{"compound": "Mo2S3Te", "space_group": "C2/m, monoclinic", "system": "2D sheet, 3 layers", "method": "HSE12s", "computed lowest direct bandgap [eV]": 1.741, "directionally averaged hole effective mass (harmonic mean) [m₀]": 0.893}
{"compound": "At2Br", "space_group": "C2, monoclinic", "system": "2D sheet, 2 layers", "method": "rev-vdW-DF2", "E_vac − E_CBM [eV]": 5.13}
{"compound": "Ti3Ni4As4", "space_group": "I-42m, tetragonal", "system": "Sn substituting for As (Sn_As) (site 2 of 2), 1 in 12", "method": "optB86b-vdW+U", "remark": "doubtful: the moment doesn't fit the electron count, so bands are partly filled on this k-mesh", "net spin magnetisation per cell [μB]": 0.630, "maximum spin magnetic moment on a single atom [μB]": 0.067}
{"compound": "(10-10) NbMo2 surface", "space_group": "P-3m1, trigonal", "system": "15.5 Å film", "method": "LDA", "workfunction [eV]": 3.73}
{"compound": "Mo4AlGeC2", "space_group": "Amm2, orthorhombic", "method": "r2SCAN", "a [Å]": 13.02, "b-axis length [Å]": 3.069, "c [Å]": 5.313, "mass density [g/cm^3]": 7.938, "average nearest-neighbour interatomic distance [Å]": 2.272, "mean Al–neighbor distance (12 nearest neighbors) [Å]": 2.933}
{"compound": "ZrNbCo4", "space_group": "F-43m, cubic", "system": "W substituting for Zr (W_Zr), 1 in 4", "method": "HSE06", "remark": "doubtful: it includes the strain energy of another functional's geometry", "substitution energy E_sub [eV]": 0.27}
{"compound": "Mg5MnS6", "space_group": "C2/m, monoclinic", "method": "MS2", "maximum spin magnetic moment on a single atom [μB]": 4.413}
{"compound": "ZrPdNiSn", "space_group": "F-43m", "system": "(110) surface, 6.8 Å film", "method": "PBEsol", "surface energy γ [J m⁻²]": 1.54}
{"compound": "FrGaSSe", "space_group": "P-1", "system": "(100) surface, 16.6 Å film", "method": "HLE16", "E_vac − E_VBM [eV]": 6.25}
{"compound": "La8Bi2SbAs3Te2", "space_group": "P-1", "method": "PBEsol", "DOS within ~0.4 eV of EF [states/eV per atom]": 0.328, "mixing energy relative to La4BiAs2Te and La4BiSb2Te in the P-1 structure [meV atom⁻¹]": 16.04}
{"compound": "VMnFeCo", "space_group": "F-43m", "system": "(110) surface, 6.0 Å film", "method": "r2SCAN", "remark": "doubtful", "average nearest-neighbour interatomic distance [Å]": 2.464, "slab thickness between the outermost nuclei [Å]": 4.228, "min. internuclear distance [Å]": 2.400}
{"compound": "(100) ScAgGa surface", "space_group": "Immm, orthorhombic", "system": "8.9 Å film", "method": "vdW-DF2", "workfunction [eV]": 4.20}